According to PBEsol, S-for-Si substitution at the B20 CoSi(001)‖Ru(0001) coincidence interface (one solute atom per 0.96 nm², with Ru strained 2.5% and -1.4% to fit a 5:15 surface-cell match at 11.6° rotation) (remark: the same calculation in r2SCAN missed its lab check; an idealized interface, with no sites tried inside the Ru; the interface was relaxed in a higher electronic state; the conductor would break within itself first) has a Rice-Wang change in the work of separation per solute atom (negative if embrittling) (solute on the Ru fracture surface) of -0.99 eV.
According to PBEsol, Co_Si at the coincidence-site interface between C54 TiSi₂(001) and TiN(111) terminated by Ti (solute coverage of one atom per 1.38 nm², surface unit cells matched 7:19, relative rotation 4.2°, -3.1% and -3.6% strain on TiN, a < b < c setting) (remark: the same calculation in r2SCAN missed its lab check; an idealized interface, with no sites tried inside the TiN; may depend strongly on the coverage; the host has moments that may be an artifact; the interface was relaxed in a higher electronic state; the conductor would break within itself first) has a Rice-Wang change in the work of separation per solute atom (negative if embrittling) (solute on the TiN fracture surface) of 1.65 eV.
According to RPBE, C at the Σ19 (116)[1-10] symmetric tilt grain boundary in bcc W (one solute atom per 0.62 nm²) (remark: only its sign in r2SCAN was checked against measurements) has a Rice-Wang change in the work of separation per solute atom (negative if embrittling) (solute left where the cleavage finds it) of -0.31 eV.
At the PBEsol level, Fe at the Σ5 (210)[001] symmetric tilt grain boundary in bcc Mo (one solute atom per 0.89 nm²) (remark: only its sign in r2SCAN was checked against measurements) shows a Rice-Wang change in the work of separation per solute atom (negative if embrittling) (solute at its most stable site on either fracture surface) of 0.24 eV.
According to r2SCAN, Br-doped Cu Σ5 (310)[001] symmetric tilt grain boundary (fcc) (one impurity atom per 0.81 nm²) (remark: only its sign was checked against measurements) has a Rice-Wang change in the work of separation per solute atom (negative if embrittling) (solute left where the cleavage finds it) of -3.21 eV and a change in the work of separation per area (solute left where the cleavage finds it) of -0.64 J/m².
According to r2SCAN, As substitution for Si at the Si-terminated NiSi₂(111) ∥ Ti-terminated TiN(111) CSL interface (areal solute density 1/0.88 nm⁻², commensurate 7:12 surface cells, θ = 10.9°, ε(TiN) = -2.8%, -2.8%) (remark: this method missed its lab check; an idealized interface, with no sites tried inside the TiN; the conductor would break within itself first) has a Rice-Wang change in the work of separation per solute atom (negative if embrittling) (solute on the TiN fracture surface) of -1.60 eV and a change in the work of separation per area (solute on the TiN fracture surface) of -0.29 J/m².
According to r2SCAN, substitutional Mg on Cu sites at the (112)[11̄0] symmetric tilt grain boundary of θ-phase CuAl₂ (one impurity atom per 0.83 nm²) (remark: not checked against measurements; the fracture surfaces are metastable) has a Rice-Wang change in the work of separation per solute atom (negative if embrittling) (solute at its most stable site on either fracture surface) of -0.57 eV, a change in the work of separation per area (solute at its most stable site on either fracture surface) of -0.11 J/m² and a free-surface segregation energy from a substitutional site in bulk CuAl2 (negative if bound) (solute at its most stable site on either fracture surface) of -1.58 eV.
According to r2SCAN, Sb substituting for Si at the tetragonal MoSi₂(110)/N-terminated TiN(111) coincidence interface (areal solute density 1/0.71 nm⁻², commensurate 4:9 surface cells, θ = 0.1°, ε(TiN) = 0.9%, 0.6%) (remark: this method missed its lab check; an idealized interface, with no sites tried inside the TiN; the fracture surfaces are metastable) has a Rice-Wang change in the work of separation per solute atom (negative if embrittling) (solute on the MoSi2 fracture surface) of -1.45 eV and a change in the work of separation per area (solute on the MoSi2 fracture surface) of -0.33 J/m².
At the RPBE level, Mo at the coincidence interface of Rh(111) with N-terminated WC-type TaN(0001) (one solute atom per 1.00 nm², matched at 16:13 surface cells, rotated by 13.9°, TaN strained by 1.5% and 1.5%) (remark: the same calculation in r2SCAN missed its lab check; an idealized interface, with no sites tried inside the TaN; the fracture surfaces are metastable) shows a Rice-Wang change in the work of separation per solute atom (negative if embrittling) (solute on the TaN fracture surface) of 0.53 eV.
At the RPBE level, Zn at the Ir(111)‖3C-SiC(111) coincidence interface, SiC being Si-terminated (areal solute density 1/0.77 nm⁻², commensurate 4:3 surface cells, θ = 30°, ε(SiC) = 1.9%, 1.9%) (remark: the same calculation in r2SCAN missed its lab check; an idealized interface, with no sites tried inside the SiC; the conductor would break within itself first) shows a Rice-Wang change in the work of separation per solute atom (negative if embrittling) (solute on the Ir fracture surface) of -0.16 eV.
At the RPBE level, Al substituting for Mo at the coincidence interface of tetragonal MoSi₂(110) with N-terminated WC-type TaN(0001) (areal solute density 1/0.71 nm⁻², commensurate 4:9 surface cells, θ = 0.1°, ε(TaN) = 2.8%, 2.5%) (remark: the same calculation in r2SCAN missed its lab check; an idealized interface, with no sites tried inside the TaN; a lower, rearranged form isn't counted; the fracture surfaces are metastable) shows a Rice-Wang change in the work of separation per solute atom (negative if embrittling) (solute on the MoSi2 fracture surface) of -0.20 eV.
According to r2SCAN, tin segregated at the Ru(0001)∥Ta-terminated WC-type TaN(0001) coincidence interface (areal solute density 1/1.01 nm⁻², commensurate 16:13 surface cells, θ = 13.9°, ε(TaN) = 2.2%, 2.2%) (remark: this method missed its lab check; an idealized interface, with no sites tried inside the TaN; the host has moments that may be an artifact; the conductor would break within itself first) has a Rice-Wang change in the work of separation per solute atom (negative if embrittling) (solute on the Ru fracture surface) of -2.08 eV and a change in the work of separation per area (solute on the Ru fracture surface) of -0.33 J/m².